{"formula": "GaV3O9", "sg": "C2/c", "case": "(10-1) surface", "xc": "r2SCAN", "surface energy [J/m²]": 0.53}
{"formula": "AlVO4", "sg": "Cmcm", "xc": "HSE06", "calculated band gap [eV]": 4.88}
{"formula": "Sr3IrO6", "sg": "R-3c", "xc": "r2SCAN", "calculated band gap [eV]": 1.10}
{"formula": "PbZn(BO3)2", "sg": "R-3", "case": "(10-14) surface plane", "xc": "r2SCAN+rVV10", "semilocal ionisation energy [eV]": 7.69, "semilocal electron affinity [eV]": 5.82}